Computed values

Compound, System, Method, Remark, "Lower bound on log₁₀(r_W,ox/r_HfO₂) for oxidized W at 150 °C", "Upper estimate of the log10 relative uptake rate, surface-oxidized W versus HfO₂, at 150 °C"
"WO₃ (amorphous, OH: 4.1 nm⁻², W native oxide model) vs HfO₂ (amorphous, OH: 6.7 nm⁻²)", "initial uptake of tetrakis(dimethylamido)hafnium after the inhibitor trimethoxy(propyl)silane (100 Pa; a full layer wherever it stays), precursor at 10 Pa", transition-state theory on r2SCAN+rVV10 (no better than guessing on published processes), "this method missed its lab check on sticking probabilities; first steps on ideal surfaces, not a film's selectivity; one patch of a glass that a learned potential made; the limits are for a further step that takes 1 s or no time; this approach missed its lab check on selectivity; uptake on oxidised W is rough", -0.7, 11.1